Crystal  Case  Method  Remark  Result
amorphous Si2N2O with 1.7 NH2, 3.4 OH and 3.4 NH per nm²  etch step (*NH)(*O)SiF2 + HF(g) + H2O(g) → (*NH)SiF3 + *OH + H2O(g) (HF breaking the Si-O back bond, with H2O as the proton's relay; once the site has reacted with 1 HF), at the Si that starts bonded to F at 1.58, F at 1.60, O at 1.62 and N at 1.68 Å, whose 1.62 Å bond breaks, 1.18 nm² cell  r²SCAN+rVV10  its edge-sharing tetrahedra may be unusually reactive; one patch of a glass that a learned potential made; one site of one small amorphous model; the surface is metastable, as it has a lower form  vacuum-referenced energy of the slab's highest occupied state after reaction and desorption of any volatile product -6.08 eV; vacuum-referenced energy of the slab's lowest unoccupied state after reaction and desorption of any volatile product -1.66 eV; Δμ per cell along the outward normal (final minus initial surface, any gaseous product removed) -0.36 e Å
α-cristobalite SiO2(101) with 4.9 single silanols per nm²  reaction O-AlMe2* + iPrOH → O-AlMe(OiPr)* + CH4 (co-reactant's ligand exchange; following O-H* + AlMe3 → O-AlMe2* + CH4; the grafted Al is bonded to one O and one OH of the surface), 1.63 nm² cell  r²SCAN+rVV10  -  vacuum-referenced highest occupied level of the reacted slab once any volatile product has desorbed -7.46 eV; E$_{LUMO}$ − E$_{vac}$ of the slab after reaction, with any gaseous byproduct removed -1.16 eV; Δμ$_{z}$ per cell (z outward, surface after the step minus surface before, any gaseous product removed) 0.61 e Å